Calculated properties

Formula; Symmetry; Method; Remark; Direct absorption onset at α = 1 μm⁻¹ [eV]; Calculated absorption onset energy minus bandgap [eV]; Direct absorption onset at α = 10 μm⁻¹ [eV]; Optical absorption coefficient for vertical transitions at a wavelength of 589 nm [per μm]; Maximum theoretical PV efficiency for a 0.5-micrometer-thick absorber (direct absorption only) [%]
K3Li2VF8; P-3m1; r2SCAN+U shifted to the HSE06 gap; -; 5.71; 2.09; 7.80; 0.00; 0.1
F3FrPb; R3c, No. 161; r2SCAN shifted to the HSE06 gap + SOC; -; 3.45; 0.03; 4.83; 0.00; 1.3
H2Na2Ni3O10P2; C2/m, No. 12; r2SCAN+U shifted to the HSE06 gap; -; 5.48; 0.15; 5.94; 0.00; 0.0
Rb3Mn2SnCl9; P-3m1; r2SCAN+U+rVV10 shifted to the HSE06 gap; -; 3.96; 0.26; 4.10; 0.00; 0.0
Bi2PdZrO6; C2; r2SCAN shifted to the HSE06 gap; -; 2.80; 0.19; 3.47; 0.00; 6.2
C8H15F3N4O4; P21, No. 4; r2SCAN+rVV10 shifted to the HSE06 gap; -; 6.58; 0.01; 7.10; 0.00; 0.0
C12H24B2F8Na5NdO21; R32, No. 155; r2SCAN+rVV10 shifted to the HSE06 gap; 4f levels left out; 7.20; 0.22; 7.42; 0.00; 0.0
BiLi5O8Si2; C2, No. 5; r2SCAN shifted to the HSE06 gap; -; 3.97; 0.13; 4.12; 0.00; 0.0
F4H2Rb2Si; C2/m, No. 12; r2SCAN shifted to the HSE06 gap; -; 8.04; 0.07; 8.12; 0.00; 0.0
MgO9V4; P4/n, No. 85; r2SCAN+U shifted to the HSE06 gap; -; 3.96; 0.07; 4.22; 0.00; 0.0
Cs2I5OPa; I4mm, No. 107; r2SCAN+rVV10 shifted to the HSE06 gap; -; 3.52; 0.16; 3.78; 0.00; 1.2
ordered Cs0.5K0.5I; R-3m, No. 166; r2SCAN+rVV10 shifted to the HSE06 gap; -; 4.96; 0.03; 5.56; 0.00; 0.0
C20H20Br4I2N4; P-1, No. 2; r2SCAN+rVV10 shifted to the HSE06 gap; -; 3.24; 0.09; 4.66; 0.00; 1.3
C18H16Ge; C2/c; r2SCAN+rVV10 shifted to the HSE06 gap; -; 4.45; 0.02; 4.45; 0.00; 0.0
C20H15N2OP; P-1, No. 2; r2SCAN+rVV10 shifted to the HSE06 gap; -; 3.85; 0.04; 4.24; 0.00; 0.1
Cl2F2FeRb2; C2/m, No. 12; r2SCAN+U shifted to the HSE06 gap; -; 4.59; 0.40; 6.44; 0.00; 0.0
Fe3H10NO14S2; C2, No. 5; r2SCAN+U+rVV10 shifted to the HSE06 gap; -; 3.70; 0.05; 4.33; 0.00; 0.6
F6Fr2KPd; I4/mmm, No. 139; r2SCAN shifted to the HSE06 gap; -; 3.45; 0.53; 5.95; 0.00; 0.9
NbOCl3 (niobium oxytrichloride); P42/mnm, No. 136; r2SCAN+rVV10 shifted to the HSE06 gap; -; 3.72; 0.19; 3.99; 0.00; 0.5
wolframite-type iron vanadate; -; r2SCAN+U shifted to the HSE06 gap; -; 3.01; 0.21; 3.05; 0.00; 4.2
AlCa2FO9Si2Ti; P-1, No. 2; r2SCAN shifted to the HSE06 gap; -; 4.90; 0.03; 5.11; 0.00; 0.0
AcO6UZr; P-31c, No. 163; r2SCAN+U shifted to the HSE06 gap; -; 3.97; 0.16; 5.63; 0.00; 0.1
At3Fr2Rb; P-3m1, No. 164; r2SCAN shifted to the HSE06 gap + SOC; -; 3.00; 0.03; 4.13; 0.00; 4.4
NASICON-type calcium zirconium phosphate; -; r2SCAN shifted to the HSE06 gap; -; 6.31; 0.11; 6.64; 0.00; 0.0
C12H16Cl2CuN4O4; P21/c, No. 14; r2SCAN+rVV10 shifted to the HSE06 gap; -; 5.39; 1.19; 6.01; 0.00; 0.0
Ni2O8P2Sr; P-1, No. 2; r2SCAN+U shifted to the HSE06 gap; -; 4.98; 0.03; 5.96; 0.00; 0.0
C10H11BrN3O3Re; P-1, No. 2; r2SCAN+rVV10 shifted to the HSE06 gap; -; 4.48; 0.07; 4.57; 0.00; 0.0
TlCeVCl6; P-31c; r2SCAN+U+rVV10 shifted to the HSE06 gap; -; 4.31; 0.56; 4.35; 0.00; 0.0
Rb2Ni(SO4)2·6H2O; P21/c; r2SCAN+U shifted to the HSE06 gap; -; 6.63; 0.29; 8.99; 0.00; 0.0
C2H3O7PU; P21/c; r2SCAN+rVV10 shifted to the HSE06 gap; -; 4.40; 0.13; 4.99; 0.00; 0.0
Zn3(TeO3)2Cl2; C2/m; r2SCAN+rVV10 shifted to the HSE06 gap; -; 4.29; 0.21; 5.27; 0.00; 0.0
Ba2N3Ta; Cmce, No. 64; r2SCAN shifted to the HSE06 gap; -; 3.09; 0.21; 3.39; 0.00; 4.0